{"compound": "CsAgI2", "space_group": "P4/nmm", "method": "GGA-PBEsol", "remark": "without LO-TO splitting", "highest phonon wavenumber at q = 0 (without LO–TO splitting) [cm-1]": 138}